At the SevenNet-l3i5 (machine-learned potential) level, SrHfCu10 [P6/mmm] (+1.5% biaxial strain in the (10-10) plane, other dimensions held) shows an E(ε) − E(0) of 4.951 meV/atom and a ⟨σ_∥⟩ (tension positive) of 3.412 GPa. At the EAM (force field) level, Fe3Pt4Ni5 [Amm2] (+4.5% biaxial strain in the (010) plane, other dimensions held) shows an E(ε) − E(0) of 56.14 meV/atom and a ⟨σ_∥⟩ (tension positive) of 15.07 GPa. At the PBEsol level, ordered AlP0.25As0.75 [Amm2] (+2.25% biaxial strain in the (001) plane, other dimensions held) shows an E(ε) − E(0) of 11.31 meV/atom and a ⟨σ_∥⟩ (tension positive) of 3.488 GPa. According to EAM (force field), ordered W0.5Mo0.5 [Ama2] (+1.2% uniaxial strain along [010]) has an E(ε) − E(0) of 2.249 meV/atom and a uniaxial normal stress (compression negative) of 3.647 GPa. According to PET-MAD-S 1.6 (machine-learned potential), TiNbGe2Si2 [C2] (+1% uniaxial strain along [100]) has an E(ε) − E(0) of 1.059 meV/atom and a uniaxial normal stress (compression negative) of 2.231 GPa. According to PBE, GeSi6C7 [I-4m2] (-1% biaxial strain in the (100) plane) has an E(ε) − E(0) of 3.759 meV/atom and a ⟨σ_∥⟩ (tension positive) of -5.457 GPa. According to r2SCAN, ZrGeO4 [I-4m2] (+4.5% biaxial strain in the (110) plane) has an E(ε) − E(0) of 35.78 meV/atom and a ⟨σ_∥⟩ (tension positive) of 10.10 GPa. According to PBE, zinc-blende CdSe [F-43m] (-3% uniaxial strain along [001]) has an E(ε) − E(0) of 2.084 meV/atom and a uniaxial normal stress (compression negative) of -0.674 GPa. According to PBEsol, Ti3MoN2 [Imm2] (-3% biaxial strain in the (100) plane) has an E(ε) − E(0) of 21.35 meV/atom and a ⟨σ_∥⟩ (tension positive) of -9.521 GPa. According to r2SCAN, Hg2SSe [P-4m2] (+0.5% uniaxial strain along [001]) has an E(ε) − E(0) of 0.042 meV/atom and a uniaxial normal stress (compression negative) of 0.107 GPa. At the r2SCAN level, wurtzite InN (+2% biaxial strain in the (0001) plane) shows an E(ε) − E(0) of 9.650 meV/atom and a ⟨σ_∥⟩ (tension positive) of 4.899 GPa. According to PBE, 4H-Ge (-1.2% biaxial strain in the (0001) plane) has an E(ε) − E(0) of 3.344 meV/atom and a ⟨σ_∥⟩ (tension positive) of -1.824 GPa.